Calculated properties

Sn3InO (Pm-3m) (+1% biaxial strain in the (001) plane) was studied in HSE06 (remark: without LO-TO splitting), where its highest optical phonon frequency at Γ equals 89 cm⁻¹.

Within r2SCAN, LiVO₃ (Cm, No. 8) (remark: without LO-TO splitting) is found to have a highest optical phonon frequency at Γ of 1019 cm⁻¹.

Within PBEsol, WV₂Si₆ (C222, No. 21) (remark: without LO-TO splitting) is found to have a highest optical phonon frequency at Γ of 450 cm⁻¹.

Ba₄Ge₃O₁₀ (I4/mmm, No. 139) (-0.75% uniaxial strain parallel to [110]) was studied in rigid-ion Morse (force field) (remark: without LO-TO splitting), where its highest optical phonon frequency at Γ equals 720 cm⁻¹.

Within PET-OMAD-S (machine-learned potential), BeZn₂STe₂ (P6₃mc, No. 186) (+3% (112̄0) biaxial strain, out-of-plane dimension fixed) (remark: without LO-TO splitting) is found to have a highest optical phonon frequency at Γ of 532 cm⁻¹.

Within PBEsol, CrB₄ (Immm, No. 71) (-1.6% uniaxial strain parallel to [100]) (remark: without LO-TO splitting) is found to have a highest optical phonon frequency at Γ of 977 cm⁻¹.

Within rVV10, ordered W₀.₂₅Mo₀.₇₅S₀.₂₅Se₁.₇₅ (P3m1, No. 156) (external pressure of 1.5 GPa) (remark: without LO-TO splitting) is found to have a highest optical phonon frequency at Γ of 412 cm⁻¹.

1T-TiS₂ was studied in r2SCAN+D3(BJ) (remark: without LO-TO splitting), where its highest optical phonon frequency at Γ equals 380 cm⁻¹.

Within PBEsol, YPd₂Al (P6₃/mmc, No. 194) (external pressure of 9 GPa) (remark: without LO-TO splitting) is found to have a highest optical phonon frequency at Γ of 327 cm⁻¹.

Mg₂Pb₂SnS₅ (R3m, No. 160) (+2.4% uniaxial strain parallel to [0001]) was studied in PBEsol (remark: doubtful: the smearing may have much effect on the result; without LO-TO splitting), where its highest optical phonon frequency at Γ equals 316 cm⁻¹.

Within r2SCAN, Pt₅Au (P4/mmm, No. 123) (+1.2% (001) biaxial strain) (remark: without LO-TO splitting) is found to have a highest optical phonon frequency at Γ of 183 cm⁻¹.

Ba2HfTiRh2Sb4 (C222) was studied in PET-OMAD-S (machine-learned potential) (remark: without LO-TO splitting), where its highest optical phonon frequency at Γ equals 279 cm⁻¹.

MgHfGa₆ (P4/mmm, No. 123) was studied in PBEsol (remark: without LO-TO splitting), where its highest optical phonon frequency at Γ equals 242 cm⁻¹.

Zr₂NiPb (P2₁/m, No. 11) was studied in r2SCAN (remark: without LO-TO splitting), where its highest optical phonon frequency at Γ equals 198 cm⁻¹.

Within r2SCAN, ordered Mg₀.₂Hg₀.₄Zn₀.₄O (R3m, No. 160) (remark: without LO-TO splitting) is found to have a highest optical phonon frequency at Γ of 621 cm⁻¹.

Within HSE06, Tl₂BaPtO₄ (I4̄m2, No. 119) (remark: without LO-TO splitting) is found to have a highest optical phonon frequency at Γ of 666 cm⁻¹.

MoSi2-type Ti₂Pd (-1.5% (110) biaxial strain) was studied in PET-MAD-S 1.6 (machine-learned potential) (remark: without LO-TO splitting), where its highest optical phonon frequency at Γ equals 323 cm⁻¹.

Within LDA, ScPb (Cmcm, No. 63) (remark: without LO-TO splitting) is found to have a highest optical phonon frequency at Γ of 215 cm⁻¹.

Within MACE-MPA-0 (machine-learned potential), Ti₃C₂N (P3̄m1, No. 164) (same cell size and shape as Zr₃C₂N) (remark: without LO-TO splitting) is found to have a highest optical phonon frequency at Γ of 498 cm⁻¹.

ZnAl3 (P-6m2) was studied in LDA (remark: without LO-TO splitting), where its highest optical phonon frequency at Γ equals 286 cm⁻¹.

NbRuSb half-Heusler was studied in r2SCAN (remark: without LO-TO splitting), where its highest optical phonon frequency at Γ equals 229 cm⁻¹.

Within PBEsol, MgMoN₂ (P6₃/mmc, No. 194) (-2% uniaxial strain parallel to [0001]) (remark: without LO-TO splitting) is found to have a highest optical phonon frequency at Γ of 799 cm⁻¹.

Within rVV10, HfVSe₄ (P2/m, No. 10) (remark: without LO-TO splitting) is found to have a highest optical phonon frequency at Γ of 239 cm⁻¹.

cubic Laves phase NbCr₂ was studied in PET-OMat-S (machine-learned potential) (remark: without LO-TO splitting), where its highest optical phonon frequency at Γ equals 391 cm⁻¹.